| Compound | Symmetry | Functional | Density [g/cm³] | Energy above competing phases [meV/atom] | Cohesive energy [eV/atom] | States at Fermi level [per eV per atom] |
|---|---|---|---|---|---|---|
| Sc6Ag5 | Immm | r2SCAN | 5.81 | 85 | 3.66 | 0.76 |